Relaxed structures from a DFT study of the reaction O-W(NtBu)2(NMe2)* + H2O + H2O → O-W(NtBu)2(OH)* + HNMe2 + H2O (co-reactant's ligand exchange; following O-H* + W(NtBu)2(NMe2)2 → O-W(NtBu)2(NMe2)* + HNMe2; the grafted W is bonded to one O of the surface) on α-cristobalite SiO2(101) with 4.9 single silanols per nm²

They can include metastable forms, forms that only their symmetry keeps from distorting, and reference structures, such as a clean host or a free molecule. Many lattices were held, and may come from another functional. Learned potentials proposed many of the starting structures, and made any amorphous part.

A slab (10 C, 39 H, 3 N, 64 O, 32 Si and 1 W atoms), relaxed in r2SCAN+rVV10 with the first 40 atoms held:
149
Lattice="12.8567 0 0 -2.0524 12.6918 0 0 0 27.5" pbc="T T F"
H 7.08 2.814 6
H 3.353 5.987 6
H -0.375 9.16 6
H 8.755 12.333 6
H 1.73 0.184 6.474
H 10.859 3.357 6.474
H 7.132 6.53 6.474
H 3.405 9.703 6.474
O 5.86 1.102 7.332
O 2.133 4.275 7.332
O 11.262 7.448 7.332
O 7.535 10.621 7.332
Si 6.589 2.542 7.355
Si 2.862 5.715 7.355
Si -0.866 8.888 7.355
Si 8.264 12.061 7.355
Si 2.254 0.294 7.843
O 9.266 0.518 7.774
Si 11.383 3.467 7.843
O 5.539 3.691 7.774
Si 7.656 6.64 7.843
O 1.812 6.864 7.774
Si 3.929 9.813 7.843
O 10.942 10.037 7.774
O 0 2.816 7.898
O 9.129 5.989 7.898
O 5.402 9.162 7.898
O 1.675 12.335 7.898
Si 5.232 0.017 8.345
O 2.383 1.84 8.29
Si 1.505 3.19 8.345
O 11.512 5.013 8.29
Si 10.634 6.363 8.345
O 7.785 8.186 8.29
Si 6.907 9.536 8.345
O 4.058 11.358 8.29
O 7.806 2.577 8.414
O 4.078 5.75 8.414
O 0.351 8.923 8.414
O 9.48 12.096 8.414
Si 10.776 11.239 8.845
Si 9.108 1.718 8.855
O 10.408 2.676 8.866
Si 5.377 4.892 8.857
O 6.682 5.846 8.867
Si 1.648 8.064 8.85
O 2.954 9.018 8.868
O -0.772 12.189 8.868
O 5.259 0.66 9.831
O 1.546 3.84 9.817
O 10.647 6.988 9.835
O 6.954 10.159 9.831
O 1.428 7.484 10.341
O 10.534 10.664 10.332
O 8.941 1.127 10.351
O 5.176 4.332 10.361
O 0.143 2.103 11.19
O 1.845 11.606 11.198
Si 4.635 0.357 11.288
Si 0.894 3.538 11.254
O 9.244 5.308 11.287
Si 10.022 6.729 11.3
O 5.541 8.464 11.26
Si 6.332 9.88 11.288
O -0.152 4.71 11.619
O 5.303 11.071 11.644
O 3.593 1.522 11.698
O 9.012 7.928 11.677
Si -1.748 10.832 11.832
Si 9.443 1.323 11.881
Si 5.68 4.492 11.894
Si 1.957 7.637 11.862
O -0.282 10.165 11.916
O 3.438 7.017 12.007
O 10.925 0.717 12.113
O 7.152 3.861 12.075
O -1.594 12.388 12.247
Si 12.479 1.077 12.34
O 9.543 2.884 12.271
O 5.792 6.043 12.342
O 2.083 9.192 12.297
Si 1.236 10.568 12.284
O 5.81 0.365 12.403
O 2.059 3.556 12.37
Si 8.686 4.25 12.388
O 11.211 6.733 12.398
Si 4.961 7.425 12.367
O 7.495 9.9 12.408
O 8.409 0.522 12.835
Si 3.364 2.698 12.795
O 4.655 3.675 12.846
Si -0.344 5.847 12.758
O 0.943 6.828 12.829
Si 8.833 9.078 12.811
O 10.109 10.071 12.845
Si 5.088 12.211 12.768
O 1.325 11.299 13.712
O -0.137 1.78 13.796
O 8.792 4.877 13.881
O 5.147 8.068 13.85
H 4.956 9.008 13.972
H 0.79 1.797 14.09
O 2.958 2.107 14.248
O -0.646 5.14 14.194
H 9.674 5.095 14.207
O 4.88 11.43 14.186
H -0.408 4.208 14.268
O 8.713 8.47 14.306
H 7.944 7.922 14.489
H 3.531 1.486 14.764
H 4.217 11.789 14.791
H 2.858 7.872 15.098
H 6.818 1.257 15.241
H 5.609 2.554 15.181
W 1.351 11.519 15.601
C 6.184 1.908 15.85
H 1.237 7.598 15.766
H 10.599 10.742 15.914
N 4.324 0.323 15.968
C 2.294 7.713 16.019
H 0.038 0.485 16.111
H -0.854 9.701 16.18
N -0.455 11.774 16.25
H 1.639 1.177 16.448
H 6.844 2.543 16.448
H 4.545 9.291 16.389
N 1.989 10.079 16.359
H 2.644 6.782 16.476
C -1.332 10.632 16.491
C 0.978 0.336 16.655
C 5.264 1.095 16.768
H 3.832 2.712 17.007
C 2.498 8.886 16.985
H 4.632 12.166 17.05
C 3.986 9.061 17.299
C 4.434 2.051 17.636
H -1.59 10.558 17.556
C 6.089 0.164 17.655
H 0.751 0.321 17.73
H 4.391 8.139 17.726
H 4.136 9.873 18.014
H 0.648 8.52 18.062
H 6.773 0.741 18.284
H 3.766 1.486 18.29
H 5.093 2.667 18.254
C 1.711 8.65 18.278
H 3.379 12.264 18.298
H 2.075 7.75 18.781
H 1.828 9.501 18.955

A slab (8 C, 34 H, 2 N, 65 O, 32 Si and 1 W atoms), relaxed in r2SCAN+rVV10 with the first 40 atoms held:
142
Lattice="12.8567 0 0 -2.0524 12.6918 0 0 0 27.5" pbc="T T F"
H 7.08 2.814 6
H 3.353 5.987 6
H -0.375 9.16 6
H 8.755 12.333 6
H 1.73 0.184 6.474
H 10.859 3.357 6.474
H 7.132 6.53 6.474
H 3.405 9.703 6.474
O 5.86 1.102 7.332
O 2.133 4.275 7.332
O 11.262 7.448 7.332
O 7.535 10.621 7.332
Si 6.589 2.542 7.355
Si 2.862 5.715 7.355
Si -0.866 8.888 7.355
Si 8.264 12.061 7.355
Si 2.254 0.295 7.843
O 9.267 0.518 7.773
Si 11.383 3.467 7.843
O 5.539 3.691 7.773
Si 7.656 6.64 7.843
O 1.812 6.864 7.773
Si 3.929 9.813 7.843
O 10.941 10.037 7.773
O 0 2.816 7.898
O 9.129 5.989 7.898
O 5.402 9.162 7.898
O 1.675 12.335 7.898
Si 5.232 0.017 8.345
O 2.383 1.84 8.29
Si 1.505 3.19 8.345
O 11.512 5.013 8.29
Si 10.634 6.363 8.345
O 7.785 8.186 8.29
Si 6.907 9.536 8.345
O 4.058 11.358 8.29
O 7.806 2.577 8.414
O 4.078 5.75 8.414
O 0.351 8.923 8.414
O 9.481 12.096 8.414
Si 9.101 1.719 8.848
Si 5.383 4.896 8.844
O 10.41 2.669 8.866
O 6.682 5.852 8.865
Si 1.649 8.066 8.859
O 2.955 9.018 8.866
Si 10.773 11.238 8.853
O -0.772 12.185 8.869
O 5.253 0.625 9.845
O 10.689 7.009 9.819
O 6.94 10.179 9.821
O 1.56 3.776 9.851
O 8.855 1.148 10.335
O 5.215 4.321 10.342
O 10.508 10.683 10.347
O 1.452 7.504 10.365
O 9.302 5.254 11.182
O 5.484 8.489 11.199
Si 4.634 0.342 11.31
O 0.141 2.055 11.255
Si 0.915 3.476 11.299
Si 10.041 6.693 11.256
Si 6.28 9.899 11.26
O 1.789 11.619 11.255
O -0.114 4.675 11.635
O 8.978 7.852 11.614
O 5.265 11.095 11.627
O 3.628 1.551 11.696
Si 9.409 1.306 11.847
O 10.87 0.636 11.942
Si 5.735 4.543 11.857
Si 1.934 7.666 11.906
O -0.347 10.157 11.948
Si 11.033 10.799 11.872
O 7.203 3.921 12.092
O 3.423 7.071 12.101
O 9.572 2.86 12.267
Si 8.759 4.251 12.341
O 5.83 6.104 12.253
Si 4.964 7.465 12.349
Si 1.158 10.591 12.344
O 5.797 0.349 12.435
Si 12.378 1.037 12.364
O 11.204 6.7 12.38
O 2.011 9.217 12.361
O 7.449 9.873 12.377
O -1.694 12.336 12.374
O 2.062 3.481 12.45
Si 8.745 8.986 12.747
O 8.383 0.55 12.837
Si 3.452 2.731 12.788
O 4.694 3.759 12.807
Si -0.349 5.817 12.759
O 0.924 6.812 12.843
O 10.032 9.964 12.834
Si 5.09 12.208 12.796
O 12.442 1.78 13.801
O 8.98 4.974 13.79
O 5.145 8.171 13.808
O 1.222 11.346 13.764
H 9.886 4.935 14.136
H -0.445 4.157 14.249
O -0.705 5.087 14.175
H 6.05 8.202 14.152
O 8.387 8.263 14.163
O 3.331 2.136 14.31
H 8.684 7.349 14.268
H 4.714 10.582 14.266
O 4.978 11.51 14.252
H 0.074 1.295 14.508
H 4.164 1.907 14.738
H 11.344 8.41 14.659
H 1.879 1.47 15.371
H 0.018 7.934 15.417
W 0.428 11.827 15.433
O 1.318 0.679 15.475
C -1.034 8.165 15.61
H 9.703 9.891 15.929
H 11.348 7.271 16.027
N -0.58 10.499 15.952
H 6.299 0.411 16.477
N 1.767 12.163 16.517
C -1.159 9.342 16.583
H 3.951 10.625 16.646
C 10.223 9.653 16.858
H 9.734 8.786 17.314
C 5.771 0.538 17.425
H 5.268 1.51 17.43
H 10.135 10.503 17.539
C 3.416 10.748 17.59
C 2.7 12.1 17.615
H 0.628 8.833 17.701
H 2.695 9.933 17.695
C -0.43 9.031 17.89
H 6.506 0.529 18.235
H -0.867 8.148 18.366
H 4.137 10.684 18.409
H -0.51 9.874 18.581
H 3.461 0.541 18.942
C 1.942 12.279 18.933
H 1.214 11.475 19.062
H 2.638 12.26 19.777

A slab (8 C, 34 H, 2 N, 65 O, 32 Si and 1 W atoms), relaxed in r2SCAN+rVV10 with the first 40 atoms held:
142
Lattice="12.8567 0 0 -2.0524 12.6918 0 0 0 27.5" pbc="T T F"
H 7.08 2.814 6
H 3.353 5.987 6
H -0.375 9.16 6
H 8.755 12.333 6
H 1.73 0.184 6.474
H 10.859 3.357 6.474
H 7.132 6.53 6.474
H 3.405 9.703 6.474
O 5.86 1.102 7.332
O 2.133 4.275 7.332
O 11.262 7.448 7.332
O 7.535 10.621 7.332
Si 6.589 2.542 7.355
Si 2.862 5.715 7.355
Si -0.866 8.888 7.355
Si 8.264 12.061 7.355
Si 2.254 0.295 7.843
O 9.267 0.518 7.773
Si 11.383 3.467 7.843
O 5.539 3.691 7.773
Si 7.656 6.64 7.843
O 1.812 6.864 7.773
Si 3.929 9.813 7.843
O 10.941 10.037 7.773
O 0 2.816 7.898
O 9.129 5.989 7.898
O 5.402 9.162 7.898
O 1.675 12.335 7.898
Si 5.232 0.017 8.345
O 2.383 1.84 8.29
Si 1.505 3.19 8.345
O 11.512 5.013 8.29
Si 10.634 6.363 8.345
O 7.785 8.186 8.29
Si 6.907 9.536 8.345
O 4.058 11.358 8.29
O 7.806 2.577 8.414
O 4.078 5.75 8.414
O 0.351 8.923 8.414
O 9.481 12.096 8.414
Si 9.101 1.719 8.847
Si 5.382 4.896 8.845
O 10.41 2.669 8.867
O 6.683 5.851 8.865
Si 1.649 8.066 8.859
O 2.955 9.017 8.866
Si 10.773 11.239 8.852
O -0.772 12.185 8.869
O 5.258 0.63 9.843
O 10.687 7.007 9.821
O 6.945 10.175 9.823
O 1.561 3.777 9.851
O 8.848 1.148 10.333
O 5.213 4.322 10.344
O 10.505 10.685 10.346
O 1.452 7.507 10.366
O 0.141 2.054 11.247
O 9.304 5.25 11.185
O 5.495 8.477 11.201
O 1.798 11.61 11.232
Si 4.638 0.335 11.304
Si 0.918 3.473 11.298
Si 10.042 6.69 11.259
Si 6.286 9.891 11.261
O -0.11 4.673 11.638
O 8.98 7.848 11.623
O 5.266 11.084 11.624
O 3.627 1.539 11.696
Si 9.406 1.3 11.843
O 10.868 0.63 11.928
Si 5.733 4.535 11.861
Si 1.933 7.668 11.908
O -0.346 10.161 11.941
Si 11.033 10.802 11.87
O 7.203 3.917 12.092
O 3.422 7.075 12.102
O 9.57 2.854 12.267
Si 8.759 4.246 12.343
O 5.823 6.094 12.267
Si 1.16 10.596 12.331
O 5.798 0.338 12.432
Si 12.372 1.038 12.355
O 2.065 3.472 12.449
O 11.207 6.698 12.381
Si 4.964 7.461 12.353
O 2.008 9.219 12.365
O 7.451 9.868 12.381
O -1.697 12.339 12.375
O 8.384 0.541 12.834
Si 3.452 2.717 12.79
O 4.697 3.741 12.81
Si -0.346 5.815 12.762
O 0.925 6.813 12.845
Si 8.751 8.986 12.753
O 10.036 9.966 12.835
Si 5.091 12.198 12.791
O 1.225 11.375 13.737
O 12.423 1.788 13.789
O 8.98 4.965 13.793
O 5.145 8.173 13.809
H 9.886 4.924 14.138
H -0.451 4.152 14.243
O -0.7 5.085 14.178
H 6.049 8.202 14.155
O 8.401 8.271 14.175
O 4.979 11.495 14.245
O 3.319 2.117 14.308
H 8.697 7.358 14.284
H 4.728 10.563 14.253
H 0.046 1.3 14.501
H 4.139 1.849 14.739
H 11.368 8.384 14.734
H 1.832 1.483 15.368
H 0.08 7.953 15.44
W 0.433 11.861 15.405
O 1.284 0.682 15.462
C -0.967 8.167 15.67
H 9.759 9.858 16.011
N -0.533 10.513 15.952
H 11.448 7.275 16.124
H 6.296 0.516 16.28
N 1.777 12.255 16.462
C -1.077 9.363 16.623
H 3.978 10.746 16.641
C 10.309 9.661 16.933
C 5.787 0.715 17.227
H 5.265 1.675 17.163
H 9.849 8.804 17.434
C 2.74 12.28 17.533
H 10.228 10.534 17.584
C 3.475 10.938 17.591
H 0.748 8.891 17.693
H 2.771 10.127 17.789
C -0.303 9.092 17.914
H 6.541 0.789 18.016
H -0.721 8.223 18.431
H 4.226 10.951 18.385
H -0.361 9.955 18.581
H 3.518 0.803 18.801
C 2.015 12.552 18.854
H 1.305 11.75 19.067
H 2.733 12.611 19.677

A slab (8 C, 34 H, 2 N, 65 O, 32 Si and 1 W atoms), relaxed in r2SCAN+rVV10 with the first 40 atoms held:
142
Lattice="12.8567 0 0 -2.0524 12.6918 0 0 0 27.5" pbc="T T F"
H 7.08 2.814 6
H 3.353 5.987 6
H -0.375 9.16 6
H 8.755 12.333 6
H 1.73 0.184 6.474
H 10.859 3.357 6.474
H 7.132 6.53 6.474
H 3.405 9.703 6.474
O 5.86 1.102 7.332
O 2.133 4.275 7.332
O 11.262 7.448 7.332
O 7.535 10.621 7.332
Si 6.589 2.542 7.355
Si 2.862 5.715 7.355
Si -0.866 8.888 7.355
Si 8.264 12.061 7.355
Si 2.254 0.295 7.843
O 9.267 0.518 7.773
Si 11.383 3.467 7.843
O 5.539 3.691 7.773
Si 7.656 6.64 7.843
O 1.812 6.864 7.773
Si 3.929 9.813 7.843
O 10.941 10.037 7.773
O 0 2.816 7.898
O 9.129 5.989 7.898
O 5.402 9.162 7.898
O 1.675 12.335 7.898
Si 5.232 0.017 8.345
O 2.383 1.84 8.29
Si 1.505 3.19 8.345
O 11.512 5.013 8.29
Si 10.634 6.363 8.345
O 7.785 8.186 8.29
Si 6.907 9.536 8.345
O 4.058 11.358 8.29
O 7.806 2.577 8.414
O 4.078 5.75 8.414
O 0.351 8.923 8.414
O 9.481 12.096 8.414
Si 10.774 11.237 8.849
Si 9.109 1.719 8.855
O 10.408 2.679 8.864
Si 5.378 4.892 8.855
O 6.682 5.847 8.866
Si 1.651 8.066 8.854
O 2.955 9.02 8.866
O -0.774 12.187 8.868
O 5.238 0.65 9.836
O 1.523 3.835 9.819
O 10.665 7.001 9.825
O 6.942 10.175 9.821
O 10.514 10.657 10.332
O 8.947 1.147 10.358
O 5.187 4.327 10.359
O 1.461 7.502 10.359
O 0.111 2.125 11.237
O 9.211 5.315 11.22
O 5.485 8.492 11.218
O 1.749 11.663 11.228
Si 4.598 0.386 11.296
Si 0.865 3.561 11.26
Si 9.989 6.736 11.259
Si 6.267 9.913 11.256
O -0.176 4.75 11.604
O 8.958 7.931 11.595
O 5.241 11.112 11.583
O 3.589 1.589 11.685
Si 9.411 1.35 11.9
Si 5.663 4.529 11.896
Si 1.924 7.696 11.9
Si 11.035 10.825 11.853
O -0.351 10.174 11.974
O 7.137 3.922 12.138
O 3.403 7.101 12.147
O 10.888 0.756 12.175
O 9.513 2.916 12.288
O 5.776 6.093 12.29
O 2.023 9.256 12.317
Si 1.16 10.621 12.321
O -1.669 12.381 12.262
O 5.766 0.365 12.414
Si 12.449 1.093 12.386
O 2.032 3.604 12.373
Si 8.684 4.296 12.374
O 11.143 6.75 12.394
Si 4.951 7.478 12.372
O 7.425 9.928 12.385
Si -0.393 5.882 12.744
Si 8.733 9.051 12.746
O 8.351 0.559 12.825
Si 3.342 2.749 12.796
O 0.879 6.878 12.83
O 10.015 10.035 12.834
Si 5.054 12.216 12.759
O 4.622 3.742 12.852
O -0.12 1.772 13.844
O 8.908 5.011 13.827
O 5.166 8.201 13.823
O 1.24 11.357 13.752
H 0.82 1.824 14.089
H 6.079 8.212 14.15
O 2.927 2.148 14.24
H 9.814 4.968 14.166
O -0.735 5.169 14.171
O 8.374 8.317 14.156
H 4.819 10.515 14.181
O 4.908 11.477 14.195
H -0.361 4.293 14.324
H 8.689 7.412 14.272
H 3.523 1.566 14.793
H 6.761 1.287 15.009
H 5.627 2.651 15.075
H 2.773 8.088 15.097
W 1.329 11.665 15.62
C 6.227 1.964 15.676
H 1.165 7.82 15.805
N 4.326 0.456 15.925
C 2.231 7.909 16.029
H 6.968 2.554 16.224
O -0.411 11.928 16.334
H 4.525 9.391 16.367
N 1.981 10.264 16.418
H 1.322 0.135 16.468
H 2.58 6.961 16.451
C 5.358 1.176 16.661
H 4.658 12.187 16.772
H 4.009 2.837 17.048
C 2.484 9.053 17.017
C 3.983 9.184 17.292
C 6.222 0.197 17.451
C 4.641 2.144 17.61
H 4.364 8.249 17.712
H 6.989 0.739 18.012
H 4.181 9.991 18
H 0.647 8.739 18.128
H 5.373 2.725 18.178
H 3.554 12.324 18.157
H 4.013 1.592 18.314
C 1.72 8.815 18.322
H 2.058 7.887 18.791
H 1.888 9.64 19.02

A slab (8 C, 34 H, 2 N, 65 O, 32 Si and 1 W atoms), relaxed in r2SCAN+rVV10 with the first 40 atoms held:
142
Lattice="12.8567 0 0 -2.0524 12.6918 0 0 0 27.5" pbc="T T F"
H 7.08 2.814 6
H 3.353 5.987 6
H -0.375 9.16 6
H 8.755 12.333 6
H 1.73 0.184 6.474
H 10.859 3.357 6.474
H 7.132 6.53 6.474
H 3.405 9.703 6.474
O 5.86 1.102 7.332
O 2.133 4.275 7.332
O 11.262 7.448 7.332
O 7.535 10.621 7.332
Si 6.589 2.542 7.355
Si 2.862 5.715 7.355
Si -0.866 8.888 7.355
Si 8.264 12.061 7.355
Si 2.254 0.294 7.843
O 9.266 0.518 7.774
Si 11.383 3.467 7.843
O 5.539 3.691 7.774
Si 7.656 6.64 7.843
O 1.812 6.864 7.774
Si 3.929 9.813 7.843
O 10.942 10.037 7.774
O 0 2.816 7.898
O 9.129 5.989 7.898
O 5.402 9.162 7.898
O 1.675 12.335 7.898
Si 5.232 0.017 8.345
O 2.383 1.84 8.29
Si 1.505 3.19 8.345
O 11.512 5.013 8.29
Si 10.634 6.363 8.345
O 7.785 8.186 8.29
Si 6.907 9.536 8.345
O 4.058 11.358 8.29
O 7.806 2.577 8.414
O 4.078 5.75 8.414
O 0.351 8.923 8.414
O 9.48 12.096 8.414
Si 9.104 1.719 8.85
Si 10.773 11.24 8.848
O 10.409 2.672 8.867
Si 5.38 4.892 8.854
O 6.682 5.849 8.866
Si 1.651 8.067 8.856
O 2.957 9.017 8.868
O -0.772 12.185 8.871
O 5.269 0.652 9.832
O 1.55 3.801 9.836
O 10.683 7 9.826
O 6.945 10.163 9.829
O 8.886 1.145 10.341
O 10.498 10.676 10.338
O 5.198 4.323 10.356
O 1.449 7.514 10.365
O 0.124 2.091 11.245
O 9.274 5.271 11.206
O 5.531 8.451 11.234
O 1.808 11.606 11.163
Si 4.63 0.344 11.283
Si 0.913 3.507 11.286
Si 10.034 6.7 11.266
Si 6.298 9.88 11.274
O -0.114 4.71 11.626
O 8.992 7.878 11.628
O 5.266 11.066 11.628
O 3.601 1.524 11.678
Si 9.412 1.313 11.862
Si 5.696 4.498 11.889
Si 1.932 7.685 11.902
O -0.339 10.17 11.922
Si 11.042 10.816 11.851
O 10.881 0.667 12.014
O 7.182 3.906 12.102
O 3.415 7.089 12.106
O 9.555 2.87 12.28
O 5.781 6.056 12.315
Si 1.173 10.616 12.278
O -1.674 12.357 12.33
O 5.787 0.324 12.413
Si 12.409 1.063 12.367
O 2.076 3.519 12.407
Si 8.731 4.255 12.356
O 11.191 6.707 12.398
Si 4.961 7.444 12.377
O 2.015 9.239 12.356
O 7.468 9.889 12.393
O 8.375 0.54 12.827
Si 3.402 2.678 12.805
O 4.68 3.673 12.834
Si -0.348 5.837 12.762
O 0.911 6.852 12.846
Si 8.772 9.011 12.764
O 10.055 10 12.846
Si 5.082 12.195 12.78
O 1.24 11.447 13.659
O 12.559 1.789 13.809
O 8.948 4.97 13.81
O 5.126 8.162 13.834
H 9.851 4.917 14.158
O -0.681 5.113 14.185
H 6.027 8.2 14.185
O 8.444 8.301 14.194
H 4.717 10.566 14.246
O 4.969 11.497 14.239
O 3.094 2.056 14.266
H -0.349 4.211 14.292
H 8.722 7.381 14.29
H 0.217 1.302 14.487
H 3.756 1.595 14.803
H -0.986 8.064 15.014
H 1.537 8.021 15.174
W 0.515 11.743 15.39
O 0.896 0.02 15.531
H -1.926 12.152 15.688
H 6.234 0.922 15.879
C -1.036 8.116 16.106
N 0.207 10.166 16.056
C 1.473 8.12 16.259
N 1.748 12.633 16.285
H 10.9 8.637 16.382
H -1.073 7.097 16.501
H 5.213 2.176 16.63
H 2.353 8.663 16.614
H 4.029 11.233 16.642
H 1.48 7.116 16.694
C 0.19 8.855 16.655
C 5.754 1.241 16.807
C 4.799 0.151 17.308
H 6.534 1.435 17.549
C 3.517 11.545 17.556
H 2.832 10.753 17.868
C 0.094 8.996 18.176
H 4.264 11.69 18.342
H 3.51 1.512 18.401
H -0.804 9.554 18.455
C 4.09 0.605 18.587
H 0.049 8.008 18.644
H 0.966 9.525 18.567
H 1.356 12.516 18.937
H 4.821 0.811 19.375

A slab (8 C, 34 H, 2 N, 65 O, 32 Si and 1 W atoms), relaxed in r2SCAN+rVV10 with the first 40 atoms held:
142
Lattice="12.8567 0 0 -2.0524 12.6918 0 0 0 27.5" pbc="T T F"
H 7.08 2.814 6
H 3.353 5.987 6
H -0.375 9.16 6
H 8.755 12.333 6
H 1.73 0.184 6.474
H 10.859 3.357 6.474
H 7.132 6.53 6.474
H 3.405 9.703 6.474
O 5.86 1.102 7.332
O 2.133 4.275 7.332
O 11.262 7.448 7.332
O 7.535 10.621 7.332
Si 6.589 2.542 7.355
Si 2.862 5.715 7.355
Si -0.866 8.888 7.355
Si 8.264 12.061 7.355
Si 2.254 0.294 7.843
O 9.266 0.518 7.774
Si 11.383 3.467 7.843
O 5.539 3.691 7.774
Si 7.656 6.64 7.843
O 1.812 6.864 7.774
Si 3.929 9.813 7.843
O 10.942 10.037 7.774
O 0 2.816 7.898
O 9.129 5.989 7.898
O 5.402 9.162 7.898
O 1.675 12.335 7.898
Si 5.232 0.017 8.345
O 2.383 1.84 8.29
Si 1.505 3.19 8.345
O 11.512 5.013 8.29
Si 10.634 6.363 8.345
O 7.785 8.186 8.29
Si 6.907 9.536 8.345
O 4.058 11.358 8.29
O 7.806 2.577 8.414
O 4.078 5.75 8.414
O 0.351 8.923 8.414
O 9.48 12.096 8.414
Si 10.777 11.239 8.846
Si 9.108 1.718 8.854
O 10.408 2.677 8.866
Si 5.378 4.894 8.855
O 6.682 5.847 8.867
Si 1.648 8.065 8.851
O 2.954 9.018 8.868
O -0.772 12.19 8.868
O 5.25 0.648 9.835
O 1.544 3.837 9.82
O 10.644 6.99 9.833
O 6.954 10.162 9.828
O 8.94 1.13 10.35
O 1.425 7.496 10.347
O 10.547 10.661 10.333
O 5.177 4.336 10.359
O 0.12 2.122 11.203
O 5.505 8.487 11.248
Si 4.625 0.376 11.297
Si 0.881 3.552 11.257
O 9.232 5.325 11.295
Si 10.009 6.746 11.296
Si 6.312 9.894 11.277
O 1.814 11.634 11.253
O -0.155 4.737 11.612
O 5.287 11.096 11.612
O 3.597 1.56 11.683
O 8.998 7.95 11.656
Si 11.09 10.841 11.844
Si 9.436 1.334 11.88
Si 5.676 4.516 11.891
Si 1.945 7.651 11.872
O 3.423 7.026 12.022
O -0.299 10.179 11.972
O 10.914 0.728 12.126
O 7.142 3.878 12.091
O -1.606 12.401 12.241
Si 12.467 1.088 12.35
O 9.531 2.896 12.265
O 5.79 6.07 12.326
O 2.073 9.207 12.311
Si 1.22 10.577 12.327
O 5.803 0.385 12.407
O 2.035 3.56 12.387
Si 8.679 4.264 12.395
O 11.198 6.756 12.394
Si 4.947 7.445 12.363
O 7.462 9.906 12.408
O 8.398 0.533 12.83
Si 3.361 2.726 12.789
O 4.637 3.719 12.844
Si -0.36 5.868 12.757
O 0.928 6.847 12.838
Si 8.805 9.086 12.804
O 10.072 10.089 12.839
Si 5.08 12.22 12.753
O -0.14 1.78 13.811
O 5.14 8.089 13.845
O 1.314 11.277 13.782
O 8.792 4.88 13.891
H 4.958 9.032 13.964
H 0.79 1.819 14.083
O 2.998 2.108 14.246
H 9.671 5.122 14.207
O -0.68 5.154 14.184
O 4.874 11.413 14.155
H -0.432 4.225 14.268
O 8.679 8.453 14.284
H 7.885 7.942 14.472
H 3.657 1.548 14.729
H 4.284 11.824 14.804
H 7.09 1.408 14.947
H 5.817 2.642 14.902
H 2.898 7.901 15.348
C 6.446 2.04 15.563
W 1.55 11.641 15.62
N 4.643 0.397 15.791
H 7.095 2.72 16.122
H 1.348 7.771 16.205
C 2.428 7.865 16.334
H 4.758 9.357 16.291
N 2.212 10.257 16.438
H 1.634 0.222 16.513
C 5.603 1.209 16.534
O -0.095 12.006 16.489
H 4.134 2.786 16.831
H 5.051 12.339 16.777
H 2.797 6.978 16.856
C 2.768 9.125 17.139
C 4.285 9.275 17.272
C 6.503 0.323 17.393
C 4.783 2.144 17.433
H 4.695 8.398 17.778
H 4.537 10.161 17.858
H 7.191 0.941 17.977
H 5.451 2.78 18.018
H 4.162 1.563 18.121
H 3.85 12.415 18.081
H 1.03 8.991 18.43
C 2.115 9.072 18.524
H 2.485 8.207 19.08
H 2.346 9.977 19.09
